formula  system  method  remark  result
free-standing (010) slab of monoclinic (P21/c) ZrO2 with 6 cation layers  1 NH3 adsorbed on each surface per 27 Å² cell  r²SCAN+rVV10  not checked against measurements; sensitive to the arrangement of H; the k-mesh can miss a band edge  mean ionization potential (IP) of the top and bottom surfaces 6.23 eV; electron affinity E_vac − EC (avg. of both sides) 2.34 eV; computed band gap (counting any surface states) 3.89 eV
unsupported (100) nanosheet comprising 6 cationic layers of orthorhombic Pca21-HfO2  polar axis [001], no adsorbates  one-shot HSE06 on r²SCAN+rVV10 orbitals and geometries  this method missed its lab check; the k-mesh can miss a band edge  ionisation energy I from bulk Ev (mean of top and bottom faces) 8.79 eV
unsupported (111) nanosheet comprising 5 cationic layers of orthorhombic Pca21-Hf0.5Zr0.5O2  c is the polar axis, cation planes alternate between Hf and Zr, in-plane strain +1.5% (biaxial), nothing adsorbed  r²SCAN+rVV10  the same calculation in HSE06 missed its lab check; the k-mesh can miss a band edge  ionisation potential from the bulk valence band maximum at the positively polarised face 6.64 eV; IE from the bulk valence band edge (P⁻ face) 7.92 eV